{"compound": "KBS2", "space_group": "R-3c", "system": "Na substituting for K, 1 in 6", "method": "HSE06", "a-axis lattice constant [Å]": 15.74, "cell length c [Å]": 8.423, "avg. dopant–NN distance (9 neighbors) [Å]": 3.291, "relative change in volume per atom [%]": -2.885}
{"compound": "Mg2ZnCdS4", "space_group": "Cm", "method": "PET-OMat-S (machine-learned potential)", "modulus of rigidity (Hill average) [GPa]": 21.19, "VRH Young's modulus [GPa]": 56.52, "highest Γ-point phonon frequency of the simulation cell [1/cm]": 354.6, "ΔH_mix relative to MgCdS2 (Cm) and MgZnS2 (Cm) [meV atom⁻¹]": 2.444, "Hill-averaged Poisson ratio": 0.334, "polycrystalline longitudinal sound velocity [km/s]": 5.158}
{"compound": "ZrZn2Sb", "space_group": "I-4m2", "system": "(100) surface, 4.0 Å film", "method": "PBEsol", "vacuum work function [eV]": 4.29}
{"compound": "HfSi2C3", "space_group": "Imm2", "system": "(100) surface, 6.4 Å film", "method": "HISS", "electron affinity χ [eV]": 2.99}
{"compound": "BaScB2O6", "space_group": "R-3", "system": "substitutional Si on the B site, 1/8 substitution", "method": "r2SCAN", "a-axis lattice constant [Å]": 5.207, "cell length c [Å]": 16.91, "avg. dopant–NN distance (3 neighbors) [Å]": 1.558, "relative change in volume per atom [%]": 1.139}
{"compound": "NaLi2MoO3F3", "space_group": "R3", "method": "vdW-DF3-opt1", "elastic Debye temperature θD [K]": 450.3}
{"compound": "Y2VO5", "space_group": "C2/c", "system": "Nb substituting for V, 1 in 4", "method": "PBEsol", "total spin moment per cell [μB]": 4, "largest atomic spin magnetic moment [μB]": 1.139}
{"compound": "Ba2CN2Br2", "space_group": "C2/m", "system": "(0 1 0)-oriented surface, 9.2 Å slab", "method": "HSEsol", "calculated minimum direct energy gap [eV]": 4.097}
{"compound": "InGa5P6", "space_group": "Pmm2", "method": "GFN1-xTB (tight binding)", "modulus of rigidity (Hill average) [GPa]": 34.16, "VRH Young's modulus [GPa]": 88.40, "Hill-averaged Poisson ratio": 0.294, "calculated Vickers hardness (empirical relation) [GPa]": 5.157}
{"compound": "TlCuF3", "space_group": "I4/mcm", "method": "PBEsol+DMFT", "highest long-lived on-site d-electron moment in the paramagnetic (PM) phase [μB]": 0.956, "instantaneous d-shell moment (maximum over sites) [μB]": 0.981}
{"compound": "BiI2Br", "space_group": "P1", "method": "SCAN+rVV10", "ΔH_mix relative to BiBr3 (R-3) and BiI3 (R-3) [meV atom⁻¹]": 5.292}
{"compound": "ZrMoN", "space_group": "P4/nmm", "method": "PET-OMAD-S (machine-learned potential)", "formation energy from the elements [eV per atom]": -1.29}